First-principles data

Titanium-site cobalt in anatase TiO2 in I41/amd (charge +1, spin 1, about Cs symmetry, nucleus: Ti with 6 O at 1.93 to 1.97 Å, 3.72 Å from the atom with the most spin) was studied in r²SCAN on HSE06 geometries (remark: not checked against measurements; a lower, rearranged state exists), where its nuclear quadrupole coupling constant CQ of ⁴⁷Ti equals 10.8 MHz.
The complex formed by hafnium-site titanium and lithium in an interstitial position in baddeleyite-type HfO2 (charge 0, spin 1/2, about C1 symmetry, nucleus: Ti with 7 O at 2.02 to 2.41 Å and 1 Li at 2.31 Å, part of the defect and with the most spin) was studied in HSE06 (remark: not checked against measurements), where its nuclear quadrupole coupling constant CQ of ⁴⁷Ti equals -55.4 MHz and its asymmetry parameter η equals 0.64.